Simulation summary

| Compound | Symmetry | Case | Method | Remark | Result |
|---|---|---|---|---|---|
| Zr3Ga | P63/mmc | - | DFT (PBEsol) | - | density of states within about 0.2 eV of the Fermi energy 0.901 states/eV per atom |
| LuOsH6 | R-3m | - | DFT (PBEsol) | - | density of states within about 0.2 eV of the Fermi energy 0.372 states/eV per atom; DOS spin polarization near E_F -43.39 % |
| NaPbSb | P63mc, no. 186 | - | DFT (PBEsol) | without LO-TO splitting | highest optical phonon frequency at Γ 150 1/cm |
| Mg2Cd3SeTe4 | R3m, no. 160 | biaxially strained by +1.6% in the (10-10) plane | r2SCAN meta-GGA | - | calculated lowest direct band-gap energy E_dir 0.965 eV |
| YSF | Pnma, no. 62 | - | PET-OMat-S+D3(BJ) (machine-learned potential) | - | lattice thermal conductivity (κ_xx + κ_yy + κ_zz)/3 at 300 K 6.313 W m-1 K-1; directionally averaged lattice thermal conductivity at 300 K without isotope scattering 6.321 W m-1 K-1 |
| InGa2AlSb4 | R3m, no. 160 | - | HISS+SOC | - | electron effective mass 0.06 m_e |
| Ti2MoAlN2 | Imm2, no. 44 | under an applied pressure of 4 GPa | r2SCAN meta-GGA | - | density of states within about 0.2 eV of the Fermi energy 0.632 states/eV per atom |
| Au3Zn | Pm-3m, no. 221 | - | HSE06 hybrid DFT | - | formation enthalpy -0.1 eV atom⁻¹ |
| B6Sb5P | P31m, no. 157 | under +1.5% shear between [11-20] and [0001] | DFT (PBEsol) | - | E_strained − E_unstrained 0.921 meV per atom; shear stress 1.189 GPa |
| Pb4CdSTe4 | R-3m | +1% uniaxial strain along [1-100] | r²SCAN0+SOC | - | calculated lowest direct band-gap energy E_dir 1.043 eV; E_strained − E_unstrained -0.285 meV per atom; σ_uniaxial (tensile > 0) -0.020 GPa |
| rock-salt ScN | Fm-3m | +4.5% uniaxial strain along [111], other dimensions held | SOGGA | - | density of states within about 0.2 eV of the Fermi energy 0.034 states/eV per atom; E_strained − E_unstrained 29.39 meV per atom; σ_uniaxial (tensile > 0) 18.81 GPa |
| MgY3O | Pm-3m | - | DFT-LDA | - | mean atomic volume 21 Å³ per atom |
| Ca3CoO6 | C2/m, no. 12 | - | r2SCAN meta-GGA | - | ρ_calc 3.774 g/cc; avg. NN distance r_NN 1.975 angstrom; unit cell dimension a 9.371 angstrom; unit cell dimension b 5.502 angstrom; c 5.606 angstrom; β (conventional cell) 123.1 degrees |
| CSi9 | I-4 | - | GFN1-xTB (tight binding) | doubtful | orientationally averaged effective hole mass (harmonic average) 0.544 m_e |
| PbSi3O8 | P2/m, no. 10 | - | r2SCAN meta-GGA | - | ρ_calc 6.321 g/cc; avg. NN distance r_NN 1.816 angstrom; unit cell dimension a 4.319 angstrom; unit cell dimension b 2.830 angstrom; c 9.014 angstrom; β (conventional cell) 90.09 degrees |
| ordered Sc0.5Al0.5N | P-4m2, no. 115 | +2% biaxial (001) strain at constant perpendicular cell length | DFT-LDA | - | calculated lowest direct band-gap energy E_dir 2.752 eV |